DFT results

When zinc scandium nitride (ZnSc3N2) [P63/mmc, hexagonal] is calculated with DFT-r2SCAN, the μ_0M_s is 0.025 T and the spin polarization ratio at the Fermi level is -27 %.

When InCr5Se8 [F-43m] is calculated with DFT-r2SCAN, the μ_0M_s is 0.64 T.